{"compound": "NbV2Rh", "space_group": "Ama2, #40", "method": "r2SCAN meta-GGA", "mean Bader charge (Nb) [e]": 0.58, "mean Bader charge (V) [e]": 0.68, "mean Bader charge (Rh) [e]": -1.94}
{"compound": "InTi4S8", "space_group": "F-43m, #216", "method": "r2SCAN meta-GGA", "mean Bader charge (In) [e]": 1.37, "mean Bader charge (Ti) [e]": 1.77, "mean Bader charge (S) [e]": -1.06}
{"compound": "LaPdSn3", "space_group": "Cmmm, #65", "method": "r2SCAN meta-GGA", "mean Bader charge (La) [e]": 1.50, "mean Bader charge (Pd) [e]": -0.98, "mean Bader charge (Sn) [e]": -0.17}
{"compound": "NaSrPt6B2", "space_group": "P6/mmm", "method": "r2SCAN meta-GGA", "mean Bader charge (Na) [e]": 0.81, "mean Bader charge (Sr) [e]": 1.40, "mean Bader charge (Pt) [e]": -0.50, "mean Bader charge (B) [e]": 0.41}
{"compound": "Pt9GaSn2", "space_group": "P4/mmm", "method": "r2SCAN meta-GGA", "mean Bader charge (Pt) [e]": -0.39, "mean Bader charge (Ga) [e]": 0.99, "mean Bader charge (Sn) [e]": 1.25}
{"compound": "Ti2Ni2Ga", "space_group": "P4/mbm, #127", "method": "r2SCAN meta-GGA", "mean Bader charge (Ti) [e]": 1.39, "mean Bader charge (Ni) [e]": -1.19, "mean Bader charge (Ga) [e]": -0.41}
{"compound": "TiCrGe", "space_group": "Pnma, #62", "method": "r2SCAN meta-GGA", "mean Bader charge (Ti) [e]": 1.27, "mean Bader charge (Cr) [e]": 0.31, "mean Bader charge (Ge) [e]": -1.59}
{"compound": "Rb3Mg2I2Br5", "space_group": "I4/mmm", "method": "r2SCAN+rVV10", "mean Bader charge (Rb) [e]": 0.85, "mean Bader charge (Mg) [e]": 1.72, "mean Bader charge (I) [e]": -0.82, "mean Bader charge (Br) [e]": -0.87}
{"compound": "NaMoO(P2O7)", "space_group": "P212121, #19", "method": "r2SCAN+U", "mean Bader charge (Na) [e]": 0.92, "mean Bader charge (Mo) [e]": 2.71, "mean Bader charge (P) [e]": 3.89, "mean Bader charge (O) [e]": -1.42}
{"compound": "C13H12BF2N3", "space_group": "P-1, #2", "method": "r2SCAN+rVV10", "mean Bader charge (C) [e]": 0.14, "mean Bader charge (H) [e]": 0.07, "mean Bader charge (B) [e]": 2.42, "mean Bader charge (N) [e]": -1.11, "mean Bader charge (F) [e]": -0.86}
{"compound": "CaCoH3", "space_group": "Pm-3m", "method": "r2SCAN meta-GGA", "mean Bader charge (Ca) [e]": 1.43, "mean Bader charge (Co) [e]": 0.24, "mean Bader charge (H) [e]": -0.56}
{"compound": "Cs3La3US8", "space_group": "R-3m", "method": "r2SCAN+rVV10", "mean Bader charge (Cs) [e]": 0.81, "mean Bader charge (La) [e]": 1.93, "mean Bader charge (U) [e]": 2.14, "mean Bader charge (S) [e]": -1.29}
{"compound": "La6Ga2Bi", "space_group": "Immm, #71", "method": "r2SCAN meta-GGA", "mean Bader charge (La) [e]": 0.82, "mean Bader charge (Ga) [e]": -1.56, "mean Bader charge (Bi) [e]": -1.79}
{"compound": "LaPdGa2", "space_group": "R-3m, #166", "method": "r2SCAN meta-GGA", "mean Bader charge (La) [e]": 1.47, "mean Bader charge (Pd) [e]": -0.98, "mean Bader charge (Ga) [e]": -0.24}
{"compound": "FrK2Ag3Bi2", "space_group": "R-3m, #166", "method": "r2SCAN+rVV10", "mean Bader charge (Fr) [e]": 0.67, "mean Bader charge (K) [e]": 0.76, "mean Bader charge (Ag) [e]": -0.24, "mean Bader charge (Bi) [e]": -0.74}
{"compound": "AgZn2InS4", "space_group": "I-42m, #121", "method": "r2SCAN meta-GGA", "mean Bader charge (Ag) [e]": 0.40, "mean Bader charge (Zn) [e]": 0.97, "mean Bader charge (In) [e]": 1.35, "mean Bader charge (S) [e]": -0.93}